Calculated properties

Crystal & Case & Theory & Remark & Result \\
\hline
clean Al(111) & reaction CoCp(CO)2 → Co(C5H5)(CO)* + CO* (dissociative adsorption), 1.10 nm² slab cell & RPBE//r2SCAN+rVV10 & r2SCAN+rVV10 missed its lab check on barriers; a higher saddle may lie on the way & Ea from the adsorbed state 0.93 eV; relative energy of the transition state (zero = separated reactants) 0.86 eV; activation energy of the reverse reaction 0.31 eV \\
amorphous InGaZnO4 & O atom (bonded to 1 In, 1 Ga and 1 Zn; 3.29 Å from the defect) at an O vacancy holding one H (charge -1; as H on metal; the missing O was bonded to 3 In; nearest metals In at 1.7 Å, In at 1.8 Å, In at 2.2 Å, Zn at 3.1 Å and In at 3.2 Å) & LAK on r2SCAN geometries & such values missed their lab check; a learned potential made the glass; it may ionize in a larger cell; metals trap two of the electrons, and in HSE06 such forms are almost never as stable as charge +1 & C_Q(¹⁷O) 4.04 MHz \\
the first intermediate in the aqueous cleavage of the Si-Si bond of SiH2-Si on an edge of a ten-atom cage cut from silicon and capped with H, as on a (100) face (a cluster model of silicon) by HF2⁻ with NH4⁺ & 3 further explicit waters, etchant at 1 mol/L, its parts already together, associative path; at this point: adduct & B3LYP-D4/C-PCM & - & Si–Si distance to the leaving group 2.503 angstrom; interatomic distance between Si and F in the new bond 1.865 angstrom; bond angle between the newly attached and departing groups 172 ° \\
F–Si(100)(2×1) with one Si–F bond per dimer atom & O atom (in CH2O2; bonded to H and C) of reacted HCOOH (inserted into a surface Si-Si bond), at a coverage of 0.85/nm² & r2SCAN+rVV10 & other products may be lower & oxygen–hydrogen bond length 0.97 angstrom; oxygen–carbon bond length 1.41 angstrom; vertical position with respect to the top non-H surface atom prior to adsorption 0.2 angstrom \\
amorphous 1:1:2 indium-gallium-zinc oxide & O atom (bonded to 2 In and 1 Zn; 3.43 Å from the defect) at an O vacancy holding one H (charge -1; as H on metal; the missing O was bonded to 1 Ga and 2 Zn; nearest metals Zn at 1.6 Å, Ga at 1.7 Å, Zn at 2.1 Å, Zn at 3.2 Å and Ga at 3.3 Å) & LAK on r2SCAN geometries & such values missed their lab check; a learned potential made the glass; it may ionize in a larger cell; metals trap two of the electrons, and in HSE06 such forms are almost never as stable as charge +1 & C_Q(¹⁷O) 4.75 MHz \\
β-Si3N4(0001) with 6.0 NH2 and 6.0 NH per nm² & reaction N-H* + Ge(OMe)4 → N-Ge(OMe)3* + MeOH (first ligand exchange), 1.50 nm² cell & transition-state theory on HSE06-D3(BJ)//r2SCAN+rVV10 & r2SCAN+rVV10 missed its lab check on barriers & log10 of the rate constant (s⁻¹) for reaction from the adsorbed state at 100 °C 6.7; log10 of the rate constant (s⁻¹) for reaction from the adsorbed state at 200 °C 8.1; log10 of the rate constant (s⁻¹) for reaction from the adsorbed state at 300 °C 9.0; log10 of the rate constant (s⁻¹) for reaction from the adsorbed state at 400 °C 9.6 \\
the gas-phase ligand exchange SiF4 + BCl3 → SiClF3 + BCl2F & - & ωB97M-V//ωB97X-D3(BJ) & - & Eckart tunnelling factor κ at 100 °C for the highest TS 1; Eckart tunnelling factor κ at 200 °C for the highest TS 1; Eckart tunnelling factor κ at 300 °C for the highest TS 1; Eckart tunnelling factor κ at 400 °C for the highest TS 1 \\
amorphous HfO2 with 6.7 OH per nm², then modified (OH replaced by F: 0.8 per nm²) & recoil ejection of HfF from the surface, kick along the outward normal to the group HfF as a whole, which has 6 Hf-O bonds to the surface and whose Hf lies 1.67 Å below the highest atom, 1.19 nm² cell at 0 K, one trajectory after a recoil of 15.4 eV, the departing fragment being the kicked atoms with any ligands that hung on them, less any that have broken away & r2SCAN molecular dynamics & may be off, as the trajectory didn't conserve energy well; a learned potential made the glass & restoring force on the departing fragment at 13.3 fs 5.71 eV/Å; restoring force on the departing fragment at 28.3 fs 5.44 eV/Å; restoring force on the departing fragment at 44.8 fs 4.57 eV/Å; restoring force on the departing fragment at 64.3 fs -1.31 eV/Å; restoring force on the departing fragment at 82.3 fs 6.30 eV/Å; restoring force on the departing fragment at 107.8 fs 3.16 eV/Å \\
adsorbed AlH(N(CH3)3) on Ni2Al3(10-11) with Al termination & - & rev-vdW-DF2 & - & adsorbate net charge from Bader charge analysis -0.31 e; adsorption-induced work function shift Δφ for a surface area of 1.21 nm² per adsorbate -1.33 eV; highest unscaled harmonic adsorbate frequency ω_max 3038 1/cm \\
amorphous In-Ga-O with In:Ga = 1:2 & Ga atom (bonded to 5 O; 3.06 Å from the defect) at interstitial H (charge -1; as a hydroxyl; nearest metals Ga at 2.4 Å, Ga at 2.4 Å, Ga at 2.5 Å, In at 2.6 Å and Ga at 3.1 Å) & HSE06 on r2SCAN geometries & such values missed their lab check; a learned potential made the glass; metals trap two of the electrons, and in HSE06 such forms are almost never as stable as charge +1; includes a lasting rearrangement of the glass & ⁷¹Ga quadrupolar coupling constant C_Q 8.4 MHz \\
amorphous In-Zn-O with In:Zn = 1:5 & O atom (bonded to 4 Zn; 2.50 Å from the defect) at an O vacancy with one H 4.0 Å away (charge -1; as H on metal; the missing O was bonded to 4 Zn; the metals nearest to the vacant site are In at 1.9 Å, Zn at 2.0 Å, Zn at 2.0 Å, Zn at 2.0 Å and In at 3.2 Å) & HSE06 on r2SCAN geometries & such values missed their lab check; a learned potential made the glass; it may ionize in a larger cell; metals trap two of the electrons, and in HSE06 such forms are almost never as stable as charge +1; the sign means little, as η is near 1 & C_Q(¹⁷O) -2.74 MHz \\
hydroxylated (101) face of α-cristobalite SiO2 with 4.9 OH nm⁻² present as single silanols & band of the rock of CH3 bonded to Si (mixed with the antisymmetric Si-C stretch of CH3 bonded to Si; motion of the slab's own bonds; the 3rd highest in wavenumber of 3 such; 2 modes per cell) at the reacting site before the step O-SiMe3* + SiH(NMe2)3 → O-SiH(NMe2)2* + SiMe3(NMe2) (earlier: SiMe3(NMe2) binds at O-H and loses NMe2 as HNMe2), lateral cell size 1.6 nm² & r2SCAN+rVV10 & not checked against measurements; less sure, as it couples to atoms that were held & IR intensity per cell with the field normal to the surface 1.8 km/mol \\